## ZrRu2O7 in P2/c
r2SCAN+rVV10 results
largest local moment: 1.18 μ_B
volume magnetization μ_0M: 0.00 T
energy advantage of parallel spin alignment over the best alternative arrangement: -124 meV per magnetic atom

## Ba4TiIr2O12 in R-3m
PBE0 results
remark: the magnetic order is undecided
largest local moment: 1.05 μ_B
volume magnetization μ_0M: 0.00 T
energy advantage of parallel spin alignment over the best alternative arrangement: -40 meV per magnetic atom

## CuHgO2 in P21/c
r2SCAN+U results
largest local moment: 0.65 μ_B
volume magnetization μ_0M: 0.00 T
energy advantage of parallel spin alignment over the best alternative arrangement: -15.3 meV per magnetic atom

## ZrNbO4 in I41md
r²SCAN results
largest local moment: 0.47 μ_B
volume magnetization μ_0M: 0.16 T
Fermi-level spin polarization magnitude: 100 %
energy advantage of parallel spin alignment over the best alternative arrangement: 21.5 meV per magnetic atom

## Ba2V2Se5 in P-1
r²SCAN results
remark: the magnetic order is undecided
largest local moment: 1.95 μ_B
volume magnetization μ_0M: 0.14 T
Fermi-level spin polarization magnitude: 100 %
energy advantage of parallel spin alignment over the best alternative arrangement: -7 meV per magnetic atom

## Mg2SnMoSe6 in R-3m
r2SCAN+rVV10 results
remark: the magnetic order is undecided
largest local moment: 1.88 μ_B
volume magnetization μ_0M: 0.09 T
Fermi-level spin polarization magnitude: 26 %
energy advantage of parallel spin alignment over the best alternative arrangement: 0.0 meV per magnetic atom

## Ni2MnO4 in P-1
r2SCAN+U results
largest local moment: 3.36 μ_B
volume magnetization μ_0M: 0.81 T
energy advantage of parallel spin alignment over the best alternative arrangement: 20.3 meV per magnetic atom

## La3Nb2Ge2 in P4/nmm
r²SCAN results
remark: the magnetic order is undecided
largest local moment: 0.23 μ_B
volume magnetization μ_0M: 0.08 T
Fermi-level spin polarization magnitude: 34 %
energy advantage of parallel spin alignment over the best alternative arrangement: 1 meV per magnetic atom

## CaAlTa2O6 in Pmmm
r2SCANh results
largest local moment: 0.24 μ_B
volume magnetization μ_0M: 0.00 T
energy advantage of parallel spin alignment over the best alternative arrangement: -5 meV per magnetic atom

## Mn3N in P6322
r²SCAN results
largest local moment: 3.11 μ_B
volume magnetization μ_0M: 0.00 T
Fermi-level spin polarization magnitude: 0.00 %
energy advantage of parallel spin alignment over the best alternative arrangement: -100 meV per magnetic atom

## ZnV3O6 in Pc
r2SCAN+U results
largest local moment: 1.48 μ_B
volume magnetization μ_0M: 0.57 T
energy advantage of parallel spin alignment over the best alternative arrangement: 3 meV per magnetic atom

## Cr2VO5 in P2/c
r2SCAN+U results
largest local moment: 2.40 μ_B
volume magnetization μ_0M: 0.00 T
energy advantage of parallel spin alignment over the best alternative arrangement: -4 meV per magnetic atom

## Pa2CrSi2 in Pbam
r²SCAN results
largest local moment: 2.64 μ_B
volume magnetization μ_0M: 0.00 T
Fermi-level spin polarization magnitude: 0.00 %
energy advantage of parallel spin alignment over the best alternative arrangement: -26 meV per magnetic atom

## Ba3RuNb4O15 in P4/mbm
r²SCAN results
largest local moment: 0.87 μ_B
volume magnetization μ_0M: 0.00 T
energy advantage of parallel spin alignment over the best alternative arrangement: -159 meV per magnetic atom

## Pt2SnVSe6 in Pnnm
r2SCAN+rVV10 results
remark: the magnetic order is undecided
largest local moment: 2.08 μ_B
volume magnetization μ_0M: 0.04 T
Fermi-level spin polarization magnitude: 28 %
energy advantage of parallel spin alignment over the best alternative arrangement: -27 meV per magnetic atom

## BiRuO4 in P21/c
r²SCAN results
largest local moment: 1.26 μ_B
volume magnetization μ_0M: 0.00 T
energy advantage of parallel spin alignment over the best alternative arrangement: -162 meV per magnetic atom